Calculated properties

r2SCAN gives a Pd interstitial defect in hafnium zirconate (HfZrO4) in Cmmm (remark: the spin is unsure; a lower state may be missing) a Pd site-projected magnetic moment inside the PAW augmentation sphere, defect charge +3 of 0.57 μB and a Pd site-projected magnetic moment inside the PAW augmentation sphere, defect charge +1 of 0.65 μB.